Crystal, Symmetry, Theory, Magnetization M [μB/atom]
lithium niobite (LiNbO2), -, r2SCAN, 0.0
Bi4P6Se18, P-1, r²SCAN+rVV10, 0.0
sinoite (N2OSi2), -, PBEsol, 0.0
Cs2Mg3P4Sn, Cm, HSEsol, 0.0
MoTi3V, R3m, r2SCAN, 0.0
Ge3Rh5, Pbam, r2SCAN, 0.0
Ge2HgMgP4, I-4, r²SCAN+rVV10, 0.0
Ge4S3Se, P-1, r²SCAN+rVV10, 0.0